First-principles data

| Compound | Symmetry | System | Theory | Remark | Result |
|---|---|---|---|---|---|
| Mo atom dissolved interstitially in amorphous Y2Si2O7 | - | q = +4, EF = Eg/2 above the VBM, average of the lowest-energy sites of all cells | r²SCAN+rVV10 on r²SCAN geometries | not checked against measurements; a learned potential made the glass | incorporation energy with respect to bulk Mo 3.14 eV; solution energy relative to a free molybdenum atom -2.84 eV |
| monoclinic hafnium dioxide | P21/c, No. 14 | zirconium substitutional on hafnium complexed with a tungsten substitutional on hafnium, charge +1, spin 1/2, about C1 symmetry, nucleus: Hf with 7 O at 2.04 to 2.28 Å, 3.41 Å from the atom with the most spin | DFT-HSE06 | hardly checked against measurements for such a metal; the isotropic part lacks core polarization | smallest-magnitude principal value of the ¹⁷⁷Hf hyperfine tensor 6.48 MHz; ¹⁷⁷Hf HFC principal value Aii (second largest in magnitude) 7.10 MHz; hafnium-177 hyperfine interaction tensor eigenvalue farthest from zero 8.77 MHz |
| amorphous In-Ga-Zn oxide (In:Ga:Zn = 2:3:1) | - | Zn atom (neighbours O at 1.92, 1.93, 1.98 and 2.08 Å; nearest metal Ga at 2.84 Å), defect-free, quenched sample 6 | LAK ΔSCF on r²SCAN geometries | not checked against measurements; a learned potential made the glass | zinc 2p core-level binding energy minus its mean value in the film without defects 0.19 eV |
| hydroxylated α-Al2O3(0001), with 15.3 bridging OH per nm² | - | reaction O-H* + O-W(NtBu)2(NMe2)* → (O)2W(NtBu)2* + HNMe2 (later ligand exchange; following O-H* + W(NtBu)2(NMe2)2 → O-W(NtBu)2(NMe2)* + HNMe2; the grafted W is bonded to one O and two OH of the surface), 1.37 nm² cell | r²SCAN+rVV10 | not checked against measurements; other bonds change too | energy of reaction including desorption of the gaseous product 1.69 eV; energy required to desorb the gaseous product 1.70 eV |